Simulation summary

gas-phase dissociative ionization e⁻ + Se(NMe2)(OH) → Se(NMe2)⁺ + OH + 2 e⁻ | B2GP-PLYP-D3(BJ)//ωB97X-D3(BJ) (remark: not checked against measurements) | thermochemical threshold E_th(0 K): 10.16 eV
a-Ta2O5 (4.7 OH/nm²), reaction O-H* + Ru(EtCp)2 → O-Ru(EtCp)* + EtCpH (Ru(EtCp)2 = bis(ethylcyclopentadienyl)ruthenium) at a full inhibitor layer of ethanol (bound by EtOH + OH* → C2H5O* + H2O; 4.7 per nm²), less one molecule per cell,, at a gas pressure of 10 Pa, in a 1.27 nm² simulation cell | transition-state theory on r2SCAN+rVV10 (remark: not checked against measurements; from a constrained structure, not a true saddle; one patch of a glass that a learned potential made; the slab has a lower form; with estimated vibrations) | activation energy for reaction out of the adsorbed state from the Arrhenius equation at 250 °C: 1.72 eV | log10 of the prefactor of the reaction from the adsorbed state in s⁻¹ at 250 °C: 12.0 | log10(k/s⁻¹) from the adsorbed state at 250 °C: -4.5 | log k_b (base 10, backward reaction, s⁻¹) at 250 °C: 9.8 | log10 of the reaction probability per surface collision at 250 °C: -15.6
fourth transition state in the aqueous oxidation of the Si-Si bond of SiH(SiH3)F-SiH3 (a cluster model of silicon) by HO2⁻, 3 further explicit waters, etchant at 1 mol/L, multistep oxidation; at this point: Si-O forms, Si-Si breaks, O-O breaks and H transfer | B3LYP-D4/C-PCM | Si-Si bond distance (bond to the leaving group): 2.471 Å | magnitude of the imaginary wavenumber: 387 cm^-1
one Ti atom on free-standing nanoporous graphene with a pore made by removing one carbon hexagon, its 6 rim atoms replaced by O | RPBE on r2SCAN+rVV10 geometries (remark: the same calculation in r2SCAN+rVV10 missed its lab check; a lower state that displaces an atom of the sheet isn't counted) | E_ads at the most favorable site, referenced to the isolated atom, positive for binding: 1.07 eV | energy at the most stable site relative to an adatom on the pristine sheet: 0.06 eV
TiAl (P4/mmm), interstitial S, under 1 bar each of H2S and H2, if no compound forms | r2SCAN (remark: not checked against measurements; run without spin, though r2SCAN would give the crystal moments) | log10 of the sulfur solubility (atoms per host atom) at 100 °C: -11.6 | log10 of the sulfur solubility (atoms per host atom) at 400 °C: -7.8 | log10 of the sulfur solubility (atoms per host atom) at 800 °C: -6.0
the gas-phase dissociative electron attachment e⁻ + Ph → C6H4⁻ (SMILES c1ccccc#1) + H, parent molecule: phenyl radical | ωB97M-V//ωB97X-D3(BJ) (remark: not checked against measurements) | thermochemical threshold E_th(0 K): 2.91 eV
W (Im-3m, #229), yttrium on the tungsten sublattice at the γ_us configuration for (112) slip by 1/2[11-1] | r2SCAN | Q_Bader(Y), site nearest the fault plane: 1.33 e | distance between yttrium and its closest atom, for Y on the site nearest the fault plane: 2.806 Å | Bader charge of Y far from the fault: 1.28 e | d_NN(Y) far from the fault: 2.81 Å | relaxation volume far from the fault: 6.8 Å3
am-InGaZnO4, O atom (bonded to 2 In and 1 Zn; 3.65 Å from the defect) at an O vacancy (charge +2; the missing O was bonded to 2 In and 1 Zn; nearest metals Zn at 2.1 Å, In at 2.2 Å, In at 2.4 Å, Ga at 3.1 Å and Ga at 3.4 Å) | r2SCAN (remark: not checked against measurements; a learned potential made the glass; without the cell's charged background, about 0.2 eV higher per unit of positive charge; with the core hole its sign may differ) | O 1s binding energy shift in the initial-state approximation, relative to the O mean in the pristine film: -0.17 eV | defect-induced initial-state shift in the O 1s binding energy of the same atom: 0.24 eV